According to DFT-PBEsol, orthorhombic CdHg2Te2Se (#36) has an elastic Debye temperature of 144.4 K.
At the DFT-PBEsol level, orthorhombic WMoRu5Rh (#38) shows an elastic Debye temperature of 520.5 K.
At the DFT-PBEsol level, Pb2SeS (C2/m) shows an elastic Debye temperature of 217.0 K.
According to DFT-PBEsol, cubic ScZrNi2 (#225) has an elastic Debye temperature of 343.4 K.
According to DFT-PBEsol, orthorhombic Ta3Pt4Cu (#47) has an elastic Debye temperature of 314.1 K.
According to MACE-MPA-0 (machine-learned potential), cubic ordered Ca3In0.5Ga0.5O (#225) has an elastic Debye temperature of 353.3 K.
According to DFT-PBEsol, cubic NiCuAl2 (#225) has an elastic Debye temperature of 482.3 K.
According to DFT-PBEsol, WRu2Ag (Ama2) has an elastic Debye temperature of 402.5 K.
According to DFT-HSE06, rhombohedral La2IrTe (#166) has an elastic Debye temperature of 205.9 K.
According to DFT-PBEsol, InAl2PSb2 (P3m1) has an elastic Debye temperature of 271.1 K.
At the DFT-PBEsol level, rhombohedral CdScAsS (#160) shows an elastic Debye temperature of 182.6 K.
At the DFT-PBEsol level, tetragonal FeCoSi4 (#97) shows an elastic Debye temperature of 678.5 K.
At the DFT-PBEsol level, tetragonal ordered Mg0.25Hg0.25Zn0.5S (#115) shows an elastic Debye temperature of 270.6 K.
At the DFT-PBEsol level, rhombohedral potassium azide (#166) shows an elastic Debye temperature of 208.9 K.
According to GFN1-xTB (tight binding), Al3P2As (Pmn21) has an elastic Debye temperature of 420.2 K.
At the DFT-PBEsol level, tetragonal Ba2CdSe2F2 (#115) shows an elastic Debye temperature of 239.2 K.
According to MACE-MPA-0 (machine-learned potential), orthorhombic In2SiGeO7 (#74) has an elastic Debye temperature of 538.2 K.
At the PET-OMat-S (machine-learned potential) level, orthorhombic V8NiPd (#65) shows an elastic Debye temperature of 346.1 K.
According to DFT-PBEsol, MgZrRuAg (P4mm) has an elastic Debye temperature of 309.1 K.
At the DFT-PBEsol level, tetragonal In4NP2Sb (#115) shows an elastic Debye temperature of 246.3 K.
At the DFT-PBEsol level, monoclinic FrBrCl (#12) shows an elastic Debye temperature of 99.25 K.
At the HISS level, tetragonal AuLiCu2 (#123) shows an elastic Debye temperature of 263.3 K.
According to DFT-PBEsol, tetragonal AuPd2 (#139) has an elastic Debye temperature of 240.3 K.
At the vdW-DF3-opt1 level, L10 TaIr shows an elastic Debye temperature of 324.8 K.
According to DFT-PBEsol, CsAuF5 (C2/m) has an elastic Debye temperature of 164.4 K.
At the PET-OMAD-S (machine-learned potential) level, Pd9Al2Sn (P-3m1) shows an elastic Debye temperature of 312.5 K.
According to SOGGA, tetragonal ordered Cd0.4Zn0.6Te (#119) has an elastic Debye temperature of 192.6 K.
According to BEEF-vdW, Na2AgScCl6 (R-3) has an elastic Debye temperature of 201.7 K.
According to DFT-HSE06, orthorhombic ZrZn5 (#65) has an elastic Debye temperature of 350.7 K.
According to DFT-PBEsol, monoclinic PdCoSi2 (#4) has an elastic Debye temperature of 431.1 K.
At the DFT-PBEsol level, Mn2GaGe (Fm-3m) shows an elastic Debye temperature of 361.9 K.
According to DFT-PBEsol, orthorhombic CaZnAuAl (#36) has an elastic Debye temperature of 265.8 K.